Computed values

[PBEsol on rescaled r2SCAN geometries] Cu [Fm-3m], Ru_Cu + O_i defect complex, cell with 108 lattice sites, defect–defect distance 4.08 Å, 1 bridging host atom, O 6-fold coordinated to Cu (remark: not checked against measurements): E_bind (> 0 attractive, < 0 repulsive) = 0.001 eV
[r2SCAN] Al [Fm-3m], Ru_Al + O_i defect complex, 108-site supercell, pair separation 3.37 Å, 2 common host neighbors, O coordinated by 4 Al (remark: not checked against measurements; may not be converged with the k-mesh): E_bind (> 0 attractive, < 0 repulsive) = 0.066 eV
[r2SCAN] Ir [Fm-3m], N–N interstitial–interstitial complex, supercell: 108 sites, separation: 3.26 Å, shared host neighbors: none, Ir neighbors of each N: 4 (remark: not checked against measurements; the interaction reaches far, so further shells and periodic images may matter): E_bind (> 0 attractive, < 0 repulsive) = 0.323 eV
[RPBE on r2SCAN+rVV10 geometries] one Pt atom on free-standing monolayer 1H-MoSe2 with one Se vacancy in the upper face (remark: the same calculation in r2SCAN+rVV10 missed its lab check): E_sheet + E_free atom − E_sheet+atom at the most stable site = 4.68 eV, transition-state energy for penetration relative to the free atom = -0.14 eV, energy at the global minimum site vs. adatom on the pristine sheet = -2.65 eV, transition-state energy for passing through the sheet, relative to an adatom on the pristine sheet = 1.90 eV